Computed values

formula & space group & case & functional & remark & result \\
\hline
amorphous In-Ga-Zn oxide (In:Ga:Zn = 1:3:6) & - & Ga atom (bonded to 4 O; 2.70 Å from the defect) at an O vacancy holding one H (charge +1; as H on metal; the missing O was bonded to 1 Ga and 3 Zn; nearest metals Zn at 1.7 Å, Zn at 2.1 Å, Ga at 2.7 Å, Zn at 2.7 Å and Ga at 3.5 Å) & HSE06 on r²SCAN geometries & such values missed their lab check; a learned potential made the glass & C_Q(⁷¹Ga) 32.1 MHz \\
amorphous Ta2O5 with 4.7 OH per nm² & - & O atom (in C6H19N3OTa; bonded to H and Ta; accepting an H bond from O, donating an H bond to O) of the adsorbed product of the step O-Ta(NMe2)4* + H2O → O-Ta(NMe2)3(OH)* + HNMe2 (earlier: Ta(NMe2)5 binds at O-H and loses NMe2 as HNMe2), coverage 0.79 per nm² & PBEsol ΔSCF on r²SCAN+rVV10 geometries & not checked against measurements; one small patch, and a learned potential made the glass; the surface is metastable, as it has a lower form; the product may have lower forms & O 1s XPS peak shift in binding energy, referenced to O with 2 bonded H neighbours in H$_{2}$O vapour -3.93 eV \\
c-In$_{2}$O$_{3}$ & - & magnesium atom occupying an indium lattice site neighboring a zirconium atom occupying an indium lattice site, charge +1, spin 1/2, on the In site with 6 O at a mean 2.18 Å and the In site with 6 O at a mean 2.19 Å, about C1 symmetry, nucleus: Zr with 6 O at 2.05 to 2.20 Å, part of the defect, 4.98 Å from the atom with the most spin & r²SCAN on HSE06 geometries & - & ⁹¹Zr quadrupole coupling constant C$_{Q}$ 33.6 MHz; ∫(ρ↑ − ρ↓) dV over the atom's Voronoi cell 0.000 electrons \\
Pt & Fm$\bar{3}$m, no. 225 & unsupported (111) film with a thickness of 0.68 nm, made, slab of 3 atomic layers, ordered N adlayer (7.5 atoms/nm²) on the top surface & RPBE on rescaled PBEsol geometries & this method missed its lab check on elements' work functions & average work function of the top and bottom surfaces 5.89 eV \\
bare TiN(100) & - & surface Ti atom (bonded to 5 N, and to F of the adsorbate; 0.2 Å above the adsorbate-free surface's top heavy atom) beside the adsorbed product of the step WF6 → WF5* + F*, coverage 0.86 per nm² & r²SCAN on r²SCAN+rVV10 geometries & the program warned about the relaxation's electronic state; the product may have lower forms & Bader atomic charge q(Ti) in the electronic ground state 2.05 e; QTAIM charge of Ti in the presence of the core hole, including the hole's charge 1.64 e; Ti local magnetic moment (spin part, ground state) 0.01 Bohr magnetons; spin moment on the titanium atom in the core-hole final state -1.73 Bohr magnetons \\
a-SiC:H (42 at.% H, Si$_{40}$C$_{44}$H$_{60}$) & - & reaction Si-H + H2S → Si-SH + H2 of one molecule with one Si-H bond, typical bond, 1.48 Å, Si bonded to 1 H, 1 C, 2 Si, leaving H bonded to 1 Si & r²SCAN+rVV10 & barely checked against measurements; the glass is a bond-switching model; probably about 0.2 eV too low, to judge by coupled cluster on molecules & barrier height ΔE‡ relative to the infinitely separated molecule and glass 2.49 eV; energy barrier relative to the most stable pre-reaction complex at the bond 2.41 eV \\
OH-terminated SiO$_{2}$(101) (α-cristobalite, single silanols, 4.9 OH nm⁻²) & - & etch step (*NH)SiF2(CH3) + HF(g) → *NH2 + SiF3(CH3)(g) (HF breaking the last Si-N back bond), 1.63 nm² surface cell & transition-state theory on HSE06-D3(BJ)//r²SCAN+rVV10 with a ωB97M-V cluster correction & r2SCAN+rVV10 missed its lab check on barriers & log base 10 of the number of barrier crossings per second per open site from the gas at 25 °C and 1 Torr -0.4; log base 10 of the number of barrier crossings per second per open site from the gas at 250 °C and 1 Torr 0.6; log base 10 of the number of barrier crossings per second per open site from the gas at 600 °C and 1 Torr 1.1; base-10 logarithm of the first-order rate constant in s⁻¹ for reaction of the adsorbed reactant at 25 °C 3.2; base-10 logarithm of the first-order rate constant in s⁻¹ for reaction of the adsorbed reactant at 250 °C 7.0; base-10 logarithm of the first-order rate constant in s⁻¹ for reaction of the adsorbed reactant at 600 °C 9.0 \\
OH-saturated 4H-SiC(0001), each outermost Si carrying one OH & - & ordered monolayer of the silanetriol C6H7F9O3Si (O-H* + R-Si(OH)3 → O-Si(OH)2R* + H2O, R = 1H,1H,2H,2H-perfluorohexyl) & BEEF-vdW on rev-vdW-DF2 geometries & this kind of calculation missed its lab check; on the hexagonally stacked one of this polytype's two terraces; the silanes aren't cross-linked & grafting density σ with minimum energy per molecule (σ = 2.44, 3.05 or 3.49) 3.05 molecules/nm² \\
V_As near the interface of Al$_{2}$O$_{3}$ with cation-terminated In$_{0.5}$Ga$_{0.5}$As(001) & - & at 7.9 Å into In$_{0.5}$Ga$_{0.5}$As off interface 1, the cation-terminated In$_{0.5}$Ga$_{0.5}$As (001) upper face bordering Al$_{2}$O$_{3}$, with bonds to 2 Ga and 2 In & HSE06 & one site in one model; the defect moves or rebonds away from this site & net spin magnetic moment in charge state -3 0.00 Bohr magnetons; minimum Ga-In distance across the vacancy (q = -3) 2.65 Å \\
amorphous As2Se3 & - & reaction As-As + HCl → As-Cl + H-As of one molecule with one As-As bond, at one 2.55 Å bond picked for a low transition state, with the attacked As bonded to 2 Se and 1 As, and the leaving As to 1 Se and 2 As at angles of 85° and 101° to the bond & transition-state theory on r²SCAN+rVV10 & not checked against measurements; a learned potential made the glass; the highest of 2 saddles; a higher saddle may lie on the way; no tunnelling or back reaction & log10 of the pre-exponential factor in s⁻¹ at 25 °C, including the zero-point contribution 12.4; log10(k/s⁻¹) at 400 °C, with the molecule already next to the bond 4.9; lg r at 400 °C (reaction frequency r per bond in s⁻¹, gas uptake equilibrated at 1 bar) 1.3; log10 of the pre-exponential factor in s⁻¹ at 400 °C, including the zero-point contribution 12.4; log10(k/s⁻¹) at 900 °C, with the molecule already next to the bond 8.1; lg r at 900 °C (reaction frequency r per bond in s⁻¹, gas uptake equilibrated at 1 bar) 3.2 \\
SH/H-terminated Ge(100)-(2×1) (one of each per dimer, all SH on the same side of the dimer row) & - & O atom (in ClMoO2; bonded to Mo; one of 2 alike) of the adsorbed product of the step S-H* + MoO2Cl2 → S-MoO2Cl* + HCl, θ = 0.78 nm⁻² & r²SCAN ΔSCF on r²SCAN+rVV10 geometries & not checked against measurements; the product may have lower forms & initial-state contribution to the O 1s core-level shift relative to O bonded to Mo in gas-phase MoO$_{2}$Cl$_{2}$ -0.52 eV \\
bare a-Al$_{2}$O$_{3}$ & - & C atom (bonded to 3 H and Ga; one of 2 alike) of intact adsorbed GaMe3, θ = 0.90 nm⁻² & r²SCAN ΔSCF on r²SCAN+rVV10 geometries & its lab check passed, but had no case like this; one small patch, and a learned potential made the glass; partly dissociated, with a bond stretched by over 18%; at best metastable, as a reacted form is lower & binding energy E$_{b}$ of the carbon 1s level with respect to the vacuum level of the surface without adsorbates (calibrated to one measured line) 289.68 eV \\
clean m-ZrO$_{2}$ (001) surface & - & etch step *ZrBr + HBr(g) → *ZrBr-Br + H (on 1 O), where Br is shared with Zr (HBr splitting its H-Br bond; once the site has reacted with 1 HBr), 1.07 nm² surface cell & transition-state theory on r²SCAN+rVV10 & not checked against measurements; a lower path may exist; the saddle may be that of another motion; the surface is metastable, as it has a lower form & base-10 logarithm of the first-order rate constant in s⁻¹ for reaction of the adsorbed reactant at 25 °C 9.2; base-10 logarithm of the first-order rate constant in s⁻¹ for reaction of the adsorbed reactant at 250 °C 10.8; base-10 logarithm of the first-order rate constant in s⁻¹ for reaction of the adsorbed reactant at 600 °C 11.7 \\
a-InGaZnO (In:Ga:Zn = 2:3:1) & - & O atom (neighbours Ga at 1.86 Å (which has 5 O), Ga at 1.90 Å (4 O), In at 2.12 Å (6 O)), no defects, quench #6, broadening = 1 eV, energy calibrated to expt. ZnO peak & LAK with a full core hole on r²SCAN geometries & such values missed their lab check; a learned potential made the glass & oxygen K-edge photoabsorption onset (defined by σ reaching 0.25 Mb) 531.89 eV; center of gravity of the O K-edge absorption from 528 to 548 eV 538.79 eV; O K-edge XAS peak position (1st of 3 peaks) 533.9 eV; position of the 2nd of 3 oxygen K-edge absorption peaks 538.7 eV; O K-edge XANES peak position (peak 3 of 3) 542.5 eV \\
amorphous In-Ga-O with In:Ga = 1:2 & - & In atom (neighbours O at 2.10, 2.10, 2.20, 2.21, 2.26 and 2.34 Å; nearest metal Ga at 3.08 Å; 4.64 Å from the defect) at an O vacancy holding one H (charge 0; as H on metal; the missing O was bonded to 1 In and 2 Ga; nearest metals Ga at 1.7 Å, In at 2.1 Å, Ga at 2.4 Å, In at 3.0 Å and Ga at 3.6 Å) & r2SCAN & a learned potential made the glass; it may ionize in a larger cell; this form is never the stable one in HSE06 & integrated s spin density within the atom's PAW sphere 0.003 electrons; p-projected spin density integrated over the atomic PAW sphere 0.002 electrons; d-orbital spin population in the atom's PAW sphere 0.001 electrons \\
Si nitride Si-N bond cleavage by HF$_{2}$⁻ (Si(NHSiH$_{3}$)$_{2}$(NH$_{2}$)-NHSiH$_{3}$ cluster, aqueous phase) & - & with 3 extra explicit water molecules and 1 M etchant, via an associative route & ωB97M-V/SMD//B3LYP-D4 & this method missed its lab check & electronic energy of INT4 (adduct) relative to the separated reactants -74.0 kJ mol⁻¹ \\
Sn–O bond cleavage in Sn(OH)$_{3}$-OSn(OH)$_{3}$ (a cluster model of SnO$_{2}$) by aqueous NH$_{2}$OH attacking through its O atom & - & pathway with the entering group first bound to the metal, at 1 M etchant with 3 more explicit waters & ωB97M-V/SMD//B3LYP-D4 & this method missed its lab check; the change with temperature is unreliable; the metal has fewer neighbors than in many solids, so may react far more easily than its film; the metal may hold too few waters; ωB97M-V's barriers on metals are below measured ones; forms with a further bridge, which can be much lower, were left out & Gibbs free energy barrier at 80 °C (largest rise from the reactants or any preceding minimum) 41.8 kJ mol⁻¹; log10 k (Eyring, per bond, k in s⁻¹, 80 °C, 1 M etchant) 6.7 \\
amorphous Ga-Zn-O with Ga:Zn = 1:2 & - & O atom (bonded to 2 Ga and 1 Zn; 3.68 Å from the defect) at interstitial H (charge -1; as a hydroxyl; nearest metals Zn at 2.4 Å, Ga at 2.6 Å, Zn at 2.6 Å, Ga at 2.6 Å and Zn at 3.0 Å) & LAK on r²SCAN geometries & such values missed their lab check; a learned potential made the glass; metals trap two of the electrons, and in HSE06 such forms are almost never as stable as charge +1 & oxygen-17 quadrupolar coupling C_Q -3.66 MHz \\
amorphous Si3N4 with 4.3 F and 4.3 NH per nm² & - & Al atom (bonded to 3 Cl, and to N of the surface) of intact adsorbed AlCl3, coverage 0.86 per nm² & PBEsol ΔSCF on r²SCAN+rVV10 geometries & not checked against measurements; one small patch, and a learned potential made the glass; the surface is metastable, as it has a lower form & Al 2p3/2 XPS peak shift in binding energy, referenced to Al with 3 bonded Cl neighbours in AlCl$_{3}$ vapour -3.05 eV \\
reaction Co(Me-amd)2* → Co(CH3NC(CH3)NCH2)(Me-amd)* + H* on Co/Si-terminated CoSi(100) precovered with 20.5 Co per nm² & - & 1.56 nm² cell, Me-amd: N,N'-dimethylacetamidinate & rev-vdW-DF2 & - & C–H distance in the transition state, breaking bond 1.44 Å; imaginary frequency of the transition state (magnitude, rigid slab) 880 1/cm; net Bader charge of the adsorbate at the transition state -0.64 e; ΔZPE‡ (forward) -0.16 eV \\
ZnO & P63mc & wurtzite structure, under a constant hydrostatic pressure of 8 GPa, in tension along [0001], other stresses relaxed, stress and strain counted from the hydrostatic state & RPBE & not checked against measurements & ideal tensile strength (first maximum of the true stress) 30.0 GPa; critical engineering strain ε$_{c}$ at peak tensile stress 18.9 % \\
amorphous Ga-Zn-O with Ga:Zn = 1:5 & - & O atom (neighbours Zn at 1.92 Å (which has 4 O), Zn at 1.96 Å (4 O), Zn at 1.96 Å (4 O), Zn at 2.00 Å (4 O)), no defects, quench #7, broadening = 1 eV, energy calibrated to expt. ZnO peak & r²SCAN with a full core hole & such values missed their lab check; a learned potential made the glass & oxygen K-edge photoabsorption onset (defined by σ reaching 0.25 Mb) 532.10 eV; center of gravity of the O K-edge absorption from 528 to 548 eV 538.82 eV; O K-edge XAS peak position (1st of 4 peaks) 534.8 eV; position of the 2nd of 4 oxygen K-edge absorption peaks 537.8 eV; O K-edge XANES peak position (peak 3 of 4) 542.6 eV; E$_{peak}$ (O K-edge XAS, peak 4 of 4) 544.9 eV \\
an N vacancy near the interface of Si3N4 on the polar faces of Al0.25Ga0.75N & - & 5.5 Å into the amorphous Si3N4 from interface 1, the metal face, (0001), of Al0.25Ga0.75N against Si3N4, at a site bonded to 3 Si & HSE06 & one site in one model; the defect moves or rebonds away from this site & net spin magnetic moment in charge state 0 1 Bohr magnetons; minimum Si–Si distance across the vacancy (q = 0) 2.37 Å; Hirshfeld spin moment of the Si atom carrying the most spin, charge state 0 0.28 Bohr magnetons \\
CuCl(110) & - & reaction Cu* + Cl* + pyridine(g) → Cu vacancy + CuCl(py)(g) (py = pyridine) at a top Cu atom (originally bonded to 3 Cl), 1.60 nm² cell & RPBE//r²SCAN+rVV10 & not checked against measurements; the whole slab distorted, so it may not be the real surface & net reaction energy per atom removed -0.19 eV \\
*CH$_{3}$C(CH$_{2}$)NCHCHN → *CH$_{2}$C(CH$_{2}$)NCHCHN + *H on NiAl(100) (Al-terminated) & - & - & rev-vdW-DF2 & - & C–H distance in the transition state, breaking bond 1.71 Å; imaginary frequency of the transition state (magnitude, rigid slab) 755 1/cm; net Bader charge of the adsorbate at the transition state -3.29 e; ΔZPE‡ (forward) -0.14 eV \\
AlN(10-10), with one NH2 on each top Al and one H on each top N & - & band of the rock of NH2 bonded to Al (mixed with the Al-N stretch of NH2 bonded to Al; the lower in wavenumber of 2 such; 2 modes per cell) at the reacting site before the step N-H* + N-Hf(NH2)3* → (N)2Hf(NH2)2* + NH3 (earlier: HfCl4 binds at N-H and loses Cl as HCl, then NH3 replaces the grafted group's Cl with NH2, releasing HCl (three times)), 0.9 nm² cell & r²SCAN+rVV10 & - & harmonic band position averaged over modes with intensities as weights 697 1/cm \\
SiH$_{2}$I$_{2}$* → SiHI$_{2}$* + H* step on Si-terminated t-MoSi$_{2}$(112) at a N(CH$_{3}$)$_{2}$ precoverage of 4.0 nm⁻² & - & surface cell area 1.24 nm² & r²SCAN+rVV10//rev-vdW-DF2 & the same calculation in rev-vdW-DF2 missed its lab check on clean surfaces' barriers; the surface itself rearranges & E$_{TS}$ − E(separately adsorbed products) 1.13 eV \\
perovskite phase of NaTaO$_{3}$ & - & cell and ions fully relaxed at 0 GPa, Pnma & r²SCAN+rVV10 & not checked against measurements & shortest pseudocubic lattice constant 3.866 Å; middle pseudocubic lattice constant 3.866 Å; longest pseudocubic lattice constant 3.871 Å; V/f.u. 57.84 Å³; largest displacement magnitude u$_{max}$ from ideal positions 0.43 Å \\
Si(100)-(2×1), with one H on each dimer atom & - & band of the bend of CH bonded to two C and Si (mixed with the C-C stretch of CH bonded to two C; the 2nd highest in wavenumber of 3 such; one mode per cell) at the reacting site after the step Si-H* + CoCp2 → Si-C5H5* + CoH(C5H5), 1.2 nm² cell & rev-vdW-DF2 & the product may have lower forms & ω$_{harm}$ 978 1/cm \\
V_O with added F near the a-Al$_{2}$O$_{3}$/a-SiO$_{2}$ interface & - & 0.5 angstroms inside the SiO$_{2}$ (amorphous) from interface 1 & TASK & one site in one model; a metastable level in HSE06; includes a wider rearrangement of the stack; the same calculation in HSE06 missed its lab check & +1/0 trap level above the valence band edge of amorphous Al$_{2}$O$_{3}$ 4.53 eV; 0/-1 trap level above the valence band edge of amorphous Al$_{2}$O$_{3}$ 3.05 eV \\
F transfer from adsorbed NiF$_{2}$ to the Ni/Si-terminated NiSi(010) surface (unit cell with b < a < c) to give NiF* and F* & - & - & harmonic transition-state theory on optB88-vdW//rev-vdW-DF2 & the same calculation in rev-vdW-DF2 missed its lab check on barriers & log10(k$_{1}$/s⁻¹), forward step, T = 200 °C 11.6; log10(k$_{1}$/s⁻¹), forward step, T = 300 °C 11.8; log10(k$_{1}$/s⁻¹), forward step, T = 400 °C 11.9; log10 k$_{b}$ (s⁻¹ per site, unit coverages) at 300 °C -0.9 \\
O-vacancy defect near the interface between HfO$_{2}$ and GaN(0001) & - & GaN(000$\bar{1}$)/a-HfO$_{2}$, N face, interface 2, 1.5 Å into a-HfO$_{2}$, site coordinated by 3 Hf, Fermi energy at the GaN valence-band edge, vs. O$_{2}$ molecules & HSE06 & one site in one model; the defect moves or rebonds away from this site; not checked against measurements & defect formation energy in charge state 0 5.91 eV \\